AuGaAl in R3̄m by PET-OMat-S (machine-learned potential) → heat of formation -0.3 eV per atom
Ge₅C₃ in P4̄3m by r2SCAN → heat of formation 0.6 eV per atom
Ru2Ni2CuAl5 in P2/m by PBEsol → heat of formation -0.6 eV per atom
Ag2MgC2O6 in R-3 by MACE-MPA-0 (machine-learned potential) → heat of formation -1.5 eV per atom
CrFeNiCu in P4mm by r2SCAN (remark: doubtful: it includes the strain energy of another functional's geometry) → heat of formation 0.2 eV per atom
CsRbOs₄O₁₂ in I4̄m2 by MACE-MPA-0 (machine-learned potential) (remark: doubtful) → heat of formation -1.4 eV per atom
SrHF in F4̄3m by PET-MAD-S 1.6 (machine-learned potential) → heat of formation -2.5 eV per atom
GeSe in P6₃/mmc by rVV10 → heat of formation -0.2 eV per atom; vs experiment: GeSe (Pnma): formation enthalpy = -50.3 kJ/mol (298.15 K, fluorine combustion calorimetry)